DFT results

Within r²SCAN, Mg2IrIn in I-4m2 is found to have a reflectivity (450 nm) of 51 %, a reflectivity (550 nm) of 49 %, a reflectivity (633 nm) of 46 % and a reflectivity (650 nm) of 47 %.

Within r2SCAN+U, ZnMnIrO6 in P-31c is found to have a closest Mn–O contact distance of 1.89 Å, a closest Ir–O contact distance of 1.93 Å and a closest Zn–O contact distance of 2.11 Å.

CsGdMgTe3 in Cmcm was studied in r2SCAN+rVV10, where its closest Mg–Te contact distance equals 2.75 Å, its closest Gd–Te contact distance equals 3.13 Å and its closest Cs–Te contact distance equals 3.82 Å.

Within r²SCAN, Cu2Ga2Se3S in C2 is found to have a mean net atomic charge of Cu from Bader analysis of 0.45 e, a mean net atomic charge of Ga from Bader analysis of 1.12 e, a mean net atomic charge of Se from Bader analysis of -0.74 e and a mean net atomic charge of S from Bader analysis of -0.90 e.

Within HSE06, RaLaF5 in C2/c is found to have a computed Eg of 8.95 eV.

MnTiV4O12 in C2 was studied in r2SCAN+U, where its hull distance equals 58 meV atom⁻¹ and its density ρ equals 3.33 g/cc.

Within r²SCAN, Sc5Ti in Cmmm is found to have an average interband contribution to Im(ε) in the 800–2500 nm range of 32.

SrLaBi in P4/nmm was studied in r2SCAN+rVV10, where its magnetization equals 0.009 T.

Ir-193 Moessbauer spectrometry of Y2Ir3PdGa4 in P-4m2 was studied in r²SCAN, where its average isomer shift relative to Ir metal equals 0.71 mm/s.

CaMg2In5 in I4/mmm was studied in r²SCAN, where its Fermi-level density of states equals 0.38 per eV per atom.

Within r²SCAN, Zr3Mn4Si4 in Immm is found to have a B0 of 124 GPa.

Within r²SCAN, RuIr4Ga5 in P4/mmm is found to have a shear modulus G of 93.6 GPa, a Young modulus of 249 GPa, a Poisson's ratio of 0.33, a density ρ of 14.7 g/cc, a B of 244 GPa and a universal elastic anisotropy (AU) of 0.07.

RbCoTeO6 in P312 was studied in r2SCAN+U, where its Co-projected spin moment magnitude from a calculation with spin-orbit coupling equals 1.60 μ_B and its spin contribution to the total magnetic moment with SOC equals 2.00 μB per formula unit.

Li2CuCl4 in C2/m was studied in r2SCAN+U, where its mean net atomic charge of Li from Bader analysis equals 0.92 e, its mean net atomic charge of Cu from Bader analysis equals 1.02 e and its mean net atomic charge of Cl from Bader analysis equals -0.71 e.

Within r²SCAN, Mn3Ni12Ge in P4/mmm is found to have a mean net atomic charge of Mn from Bader analysis of 0.68 e, a mean net atomic charge of Ni from Bader analysis of -0.19 e and a mean net atomic charge of Ge from Bader analysis of 0.18 e.

Nb4CoNi in I422 was studied in r²SCAN, where its mean Bader atomic volume of niobium equals 16.0 Å³, its mean Bader atomic volume of cobalt equals 14.4 Å³ and its mean Bader atomic volume of nickel equals 14.3 Å³.